Compound, Space group, System, Method, Remark, Result
rhombohedral Pd₃Se₅Te, R3, -, HSE06, -, density of states within about 0.2 eV of the Fermi level 0.285 states/eV per atom
tetragonal Al₂CoCuRu, P4mm, "[001], [100] shear strain component = +3.6%", HSE06, -, density of states within about 0.2 eV of the Fermi level 0.483 states/eV per atom
orthorhombic AlB₄Cr₃, Pmmm, -, LDA, -, density of states within about 0.2 eV of the Fermi level 0.486 states/eV per atom
orthorhombic Fe₅NiPt₄, Pmmm, (001) in-plane biaxial strain of +1.2%, HSE06, -, density of states within about 0.2 eV of the Fermi level 0.364 states/eV per atom; spin polarisation near the Fermi level -46.58 %; largest spin moment on one atom 3.491 μB
tetragonal Cu₃Pt, P4/nmm, "+2.4% biaxial strain in (001), no Poisson relaxation", LDA, -, density of states within about 0.2 eV of the Fermi level 0.523 states/eV per atom
orthorhombic CaCu₃PdZn₂, Fmm2, -, GGA-PBEsol, doubtful, density of states within about 0.2 eV of the Fermi level 0.357 states/eV per atom
monoclinic Ca₂GaPd₆, C2/m, -, HSE06, -, density of states within about 0.2 eV of the Fermi level 0.242 states/eV per atom
orthorhombic N₃Zr₄, Cmmm, -, r²SCAN, -, density of states within about 0.2 eV of the Fermi level 0.389 states/eV per atom
rhombohedral Co₃Cu₃Pt, R3m, -, r²SCAN, -, density of states within about 0.2 eV of the Fermi level 0.685 states/eV per atom; spin polarisation near the Fermi level -58.57 %; largest spin moment on one atom 1.971 μB
tetragonal La₃O₂Sn, I4/mmm, -, WC, -, density of states within about 0.2 eV of the Fermi level 0.415 states/eV per atom
TiNi4Ga3, I4/mmm, -, r²SCAN, -, density of states within about 0.2 eV of the Fermi level 0.347 states/eV per atom
monoclinic Co₂Mn₂NiPdPt₂, C2/m, -, r2SCAN+rVV10, -, density of states within about 0.2 eV of the Fermi level 0.500 states/eV per atom; spin polarisation near the Fermi level -37.44 %; largest spin moment on one atom 3.939 μB
orthorhombic HfNb₄Ta₃, Cmmm, -, HSE06, -, density of states within about 0.2 eV of the Fermi level 1.233 states/eV per atom
monoclinic Al₄CoHf₂, Cm, keeping the Ti₂CoAl₄ lattice, HSE12s, -, density of states within about 0.2 eV of the Fermi level 0.354 states/eV per atom
beta-plutonium(III) oxide, -, uniaxial [112̄0] strain of +2.4%, r²SCAN, doubtful, density of states within about 0.2 eV of the Fermi level 0.825 states/eV per atom; spin polarisation near the Fermi level 100 %
rhombohedral CoGe₂NiSi₂, R3m, pressure: 5 GPa, WC, -, density of states within about 0.2 eV of the Fermi level 0.202 states/eV per atom